{"compound": "orthorhombic ordered Cd0.5Zn0.5O(0 1 0)", "space_group": "Pmc2_1", "system": "12.1 Å film", "method": "DFT (PBE)", "ionization energy [eV]": 5.52}
{"compound": "NiB", "space_group": "Cmcm", "system": "(001) surface, 10.4 Å film", "method": "DFT (PBE)", "density of states within about 0.2 eV of the Fermi level [states/eV per atom]": 0.317}
{"compound": "rhombohedral ordered Ta0.6Nb0.4C", "space_group": "R-3m", "system": "neutral vacancy on the Ta sublattice (site 1 of 2), 40-atom cell", "method": "DFT (PBE)", "mean outward shift of the defect site's first shell of neighbours [Å]": 0.042, "largest shift of a host atom [Å]": 0.102}
{"compound": "Zr3TiO8", "space_group": "I-42m", "system": "neutral O vacancy (4-fold site), 24-atom cell, from the pure elements", "method": "optB88-vdW", "remark": "doubtful: it includes the strain energy of another functional's geometry", "formation energy [eV]": 5.98}